{"formula": "O interstitial in amorphous In-Zn-O (In:Zn = 1:3)", "case": "mean over sites", "xc": "HSE06", "remark": "a learned potential made the glass; not checked against measurements; it may sooner change its charge at most sites; a lower hop is often missed", "lowest single-hop barrier (charge 0, the O-O bond passes to another pair of O) [eV]": 1.46}
{"formula": "interstitial N2 molecule in 3:1:1 amorphous In-Ga-Zn oxide (ratio In:Ga:Zn)", "case": "mean over sites beside voids", "xc": "HISS", "remark": "a learned potential made the glass; not checked against measurements; a lower hop is often missed; one hop doesn't show how mobile it is", "minimum Ea for one intersite jump of N2 (q = 0) [eV]": 2.29}